{"formula": "Al2 As1 Ga2 N3", "sg": "P3m1, No. 156", "case": "pressurized to 10 GPa", "xc": "MN15-L", "density of states within about 0.2 eV of the Fermi level [states/eV per atom]": 0.137}
{"formula": "Ir1 Sc1 Si1", "sg": "P-62m, No. 189", "xc": "HSEsol", "density of states within about 0.2 eV of the Fermi level [states/eV per atom]": 0.237}
{"formula": "Al1 La1", "sg": "Pm-3m, No. 221", "xc": "LDA", "density of states within about 0.2 eV of the Fermi level [states/eV per atom]": 0.508, "mean Fermi velocity [10⁵ m/s]": 3.859}
{"formula": "Ga1 Mg2 Pd3", "sg": "P-3m1, No. 164", "case": "constrained to the Mg2Pd3Sn lattice", "xc": "LDA", "density of states within about 0.2 eV of the Fermi level [states/eV per atom]": 0.398}
{"formula": "half-Heusler ErPtBi", "xc": "PBEsol+SOC", "density of states within about 0.2 eV of the Fermi level [states/eV per atom]": 2.476, "largest spin moment on one atom [μB]": 2.454, "largest orbital moment on one atom, in size [μB]": 3.313}
{"formula": "ScAuAg2", "sg": "I4/mmm", "xc": "AM05+SOC", "density of states within about 0.2 eV of the Fermi level [states/eV per atom]": 0.395}
{"formula": "Rh4 W1", "sg": "I4/mmm, No. 139", "xc": "MS-B86bl", "density of states within about 0.2 eV of the Fermi level [states/eV per atom]": 1.004}
{"formula": "Cu1 Hf1 In1", "sg": "P6_3/mmc, No. 194", "xc": "WC", "density of states within about 0.2 eV of the Fermi level [states/eV per atom]": 0.768}
{"formula": "WNb2Mo3", "sg": "Cmmm", "xc": "r2SCAN", "density of states within about 0.2 eV of the Fermi level [states/eV per atom]": 0.496, "Drude plasma energy (mean over directions) [eV]": 7.177, "resistivity times mean free path, ρλ (mean over directions) [10⁻¹⁶ Ω m²]": 8.143}
{"formula": "NbAl5", "sg": "Cm", "xc": "HSE12", "density of states within about 0.2 eV of the Fermi level [states/eV per atom]": 0.275}
{"formula": "Ir1 Mg1 Zn1", "sg": "Imma, No. 74", "xc": "LDA", "density of states within about 0.2 eV of the Fermi level [states/eV per atom]": 0.545}
{"formula": "Pt1 V1", "sg": "P4/mmm, No. 123", "case": "+2% (001) biaxial strain, out-of-plane dimension fixed", "xc": "HSE06", "density of states within about 0.2 eV of the Fermi level [states/eV per atom]": 0.451, "mean Fermi velocity [10⁵ m/s]": 6.584, "energy relative to the unstrained cell [meV/atom]": 21.53, "mean in-plane stress, positive in tension [GPa]": 11.80}
{"formula": "Al1 H1 S1", "sg": "P-6m2, No. 187", "xc": "r2SCAN", "density of states within about 0.2 eV of the Fermi level [states/eV per atom]": 0.131}
{"formula": "Pd1 Rh3", "sg": "P-6m2, No. 187", "xc": "AM05", "density of states within about 0.2 eV of the Fermi level [states/eV per atom]": 1.748, "mean Fermi velocity [10⁵ m/s]": 3.149}
{"formula": "Ga2AlAsN2", "sg": "P3m1", "xc": "r2SCAN", "density of states within about 0.2 eV of the Fermi level [states/eV per atom]": 0.112}
{"formula": "Cu3 Te2", "sg": "P4mm, No. 99", "xc": "r2SCAN", "density of states within about 0.2 eV of the Fermi level [states/eV per atom]": 0.397, "Drude plasma energy (mean over directions) [eV]": 3.747, "Drude plasma energy (in the basal plane) [eV]": 4.120, "Drude plasma energy (along c) [eV]": 2.859, "resistivity times mean free path, ρλ (mean over directions) [10⁻¹⁶ Ω m²]": 20.83, "resistivity times mean free path, ρλ (in the basal plane) [10⁻¹⁶ Ω m²]": 17.97}